Mg₃Sb₂P₄ (P-43m, cubic), under biaxial strain of +3.6% in the (001) plane | MACE-MPA-0 (machine-learned potential) | strain energy per atom 11.84 meV atom⁻¹ | avg. in-plane stress (+ = tension) 2.124 GPa
Ga₄Sb₃As (P-43m, cubic), uniaxial [001] strain of +2% | SevenNet-l3i5 (machine-learned potential) | strain energy per atom 1.366 meV atom⁻¹ | σ (uniaxial, tension positive) 0.795 GPa
GeSi3O8 (P3), -1% biaxial strain in the (10-10) plane | PET-OMat-S (machine-learned potential) | strain energy per atom -5.148 meV atom⁻¹ | avg. in-plane stress (+ = tension) 1.045 GPa
ZnMgO₂ (P3m1, trigonal), under biaxial strain of +1.2% in the (0001) plane | PET-OMAD-S (machine-learned potential) | strain energy per atom 2.038 meV atom⁻¹ | avg. in-plane stress (+ = tension) 2.254 GPa
SiO₂ (P6₄22, hexagonal), +2.4% strain along the [1-100] axis, no transverse cell relaxation | PET-OMat-S (machine-learned potential) | strain energy per atom 4.953 meV atom⁻¹ | σ (uniaxial, tension positive) 4.711 GPa
MnFe2 (Fmmm), +1.6% biaxial strain in the (010) plane, other dimensions held | PET-OMat-S (machine-learned potential) | strain energy per atom 6.590 meV atom⁻¹ | avg. in-plane stress (+ = tension) 5.554 GPa
ZrGeTe₄ (Cmc2₁, orthorhombic), shear strain of +2.25% between the [100] and [001] directions | DFT (LDA) | strain energy per atom 0.935 meV atom⁻¹ | shear stress component 0.469 GPa
Zn5S3Se2 (R3m), +3% biaxial strain in the (10-10) plane | DFT (LDA) | strain energy per atom 14.55 meV atom⁻¹ | avg. in-plane stress (+ = tension) 3.959 GPa